Simulation summary

Within r2SCAN, the (111) surface of Ca3N2 (space group Ia-3) is found to have a surface energy of 0.78 J m⁻².
Within r2SCAN+rVV10, the (311) surface plane of cubic Ca8N5 (space group F-43m) is found to have a surface energy of 0.85 J m⁻².
Within r2SCAN, rhombohedral ScFe3Co8Ga4 (space group R-3m) is found to have a G of 93 GPa and a Young's modulus of 238 GPa.
CaSb2Te4 (space group R-3m) (elements: metals) was studied in r2SCAN+rVV10, where its minimum anti-site pair energy equals -0.01 eV.
hexagonal Co4Ni3 (space group P6_3/m) was studied in PBEsol, where its maximum on-site magnetic moment equals 1.68 μB, its magnetic polarization J equals 1.36 T, its magnitude of the spin polarization at the Fermi level equals 72 % and its energetic preference for ferromagnetism over the lowest-lying alternative ordering equals 59 meV per magnetic atom.
O-phase Ti2NbAl was studied in RPBE (remark: −2.85 eV and −2.53 eV on other faces), where its RPBE ΔE_ads(*N) equals -2.51 eV.
The (103) surface plane of orthorhombic HfZr2O (space group Pnna) was studied in r2SCAN, where its surface energy equals 1.94 J m⁻².
BiGeTe3 (space group R-3) was studied in r2SCAN+D4, where its net magnetic moment μ equals 0.00 Bohr magnetons per atom.